Calculated properties

| crystal | theory | remark | d(ad–Cu), shortest, most stable site [angstrom] | height h at the preferred adsorption site, above the top atom of the clean surface [angstrom] | Bader partial charge at the energetically preferred site [e] | abs(μ<sub>spin</sub>) on the adatom (Hirshfeld, lowest site) [μ_B] |
|---|---|---|---|---|---|---|
| a single Ru adatom on one layer of pseudomorphic Cu on Pt(111) | r²SCAN+rVV10 | the adatom is metastable, as it's lower once it enters or rearranges the surface; it's partly embedded in the top layer; functionals disagree on its spin; the added element's arrangement is assumed | 2.37 | 0.87 | 0.13 | 2.39 |
| one adsorbed Au atom on a (100)-oriented Cu substrate compressed by 3% along both in-plane directions | r²SCAN+rVV10 | - | 2.54 | 1.87 | -0.38 | 0.00 |